First-principles data

Calculations on AgInSnS₄ [P4₁22] (carriers: both) with DFT-HSE06 yield a min[E_VB1(k) − E_VB2(k)] for the top two valence bands near the VBM (HSE06) of 0.00 eV.